| Formula | System | Theory | Remark | E_ads of the molecule (negative = bound) [eV] |
|---|---|---|---|---|
| non-crystalline SiO2 with 4.1 surface OH groups per square nanometer | MoOCl4 adsorbed on a full inhibitor layer of (dimethylamino)trimethylsilane (bound by SiMe3(NMe2) + H* → SiC3H9* + C2H7N; 2.8 per nm²), less one molecule per cell,, 1.45 nm² cell | r2SCAN+rVV10 | not checked against measurements; one patch of a glass that a learned potential made; the slab has a lower form | -0.63 |